DFT results

Crystal  Space group  Case  Functional  Remark  Result
Ca<sub>2</sub>HfZrO<sub>6</sub>  P2<sub>1</sub>/c, monoclinic  -  r2SCAN  -  static dielectric constant 32.7
Cu<sub>6</sub>Te<sub>3</sub>S  R3c, rhombohedral  -  r2SCAN+rVV10  -  formation energy -0.07 eV/atom
LaPrNi<sub>8</sub>Ru<sub>2</sub>  Pmmm, orthorhombic  (010)-oriented surface  r2SCAN  -  surface energy 1.93 J/m2
monoclinic BiScO<sub>3</sub>  -  V<sub>O</sub><sup>×</sup> center, O-rich regime  r2SCAN  -  formation energy 4.60 eV
Ni3Al2Se6  P-3m1  -  r2SCAN+rVV10  -  volume 20.0 Å³/atom
MgIr3Ge2  Pnma  (001) surface  r2SCAN  on (001), O next to Ge and Mg, H to Ir  energy of H2O's fragments side by side in r2SCAN -0.91 eV
La<sub>12</sub>BiMg<sub>3</sub>Al<sub>5</sub>Se<sub>27</sub>  P1, triclinic  -  r2SCAN  -  shear modulus 25 GPa; Young's modulus 64 GPa
AgTaMoS<sub>4</sub>  P2/m, monoclinic  -  HSE06  -  computed least direct gap 0.82 eV
CdZnO2  Pna21  -  r2SCAN  -  volume 13.9 Å³/atom
kirchhoffite (CsSi<sub>2</sub>BO<sub>6</sub>)  -  -  r2SCAN  -  shear modulus 56 GPa; Young's modulus 140 GPa
PaCo<sub>2</sub>Sn  Fm-3m, cubic  -  r2SCAN  -  magnetic moment 0.71 μB/atom
CsTa14Nb4W16S4  P4/mmm  -  r2SCAN  -  magnetic moment 0.00 μB/atom
CsCe<sub>6</sub>O<sub>12</sub>  P-3m1, trigonal  -  r2SCAN  -  shear modulus 50 GPa; Young's modulus 133 GPa
CaNiSi  Pnma  -  PBEsol  -  shear modulus 43 GPa; Young's modulus 111 GPa
YSc<sub>22</sub>MoSe<sub>24</sub>S<sub>24</sub>  P1, triclinic  -  r2SCAN  -  formation energy -1.65 eV/atom
SrBeF<sub>4</sub>  Cmcm, orthorhombic  (201)-oriented surface  r2SCAN  -  surface energy 0.51 J/m2